According to LDA, PdNiF6 (space group R-3, #148) (+−+− spin arrangement) has a largest spin moment on one atom of 1.476 μB and an energy relative to the parallel start of 5.080 meV per Ni atom.
According to PBEsol, UNCl (space group P4/nmm) has a largest spin moment on one atom of 1.548 μB.